DFT results

| Crystal | Space group | Case | Theory | Remark | Result |
|---|---|---|---|---|---|
| Al3NO3 | R-3m, no. 166 | N(O) | DFT-HSE06 | - | transition level above valence band (+2/+1) 0.30 eV; transition level below conduction band (+2/+1) 5.56 eV; transition level above valence band (+1/0) 1.03 eV; transition level below conduction band (+1/0) 4.82 eV; transition level above valence band (0/-1) 1.47 eV; transition level below conduction band (0/-1) 4.38 eV |
| Rb2Se2 | P-62m, no. 189 | V(Rb), Wyckoff site 3g, x = 0.65, y = 0, z = 0.5 | r2SCAN+rVV10 with HSE06 band edges | further charges may be stable | zero phonon line (electron capture at charge 0) 0.68 eV; relaxation energy (electron capture at charge 0) 0.44 eV; mean phonon energy (electron capture at charge 0) 26 meV; lower bound on the Huang Rhys factor (electron capture at charge 0) 16.9; classical barrier to nonradiative capture (electron capture at charge 0) 0.03 eV |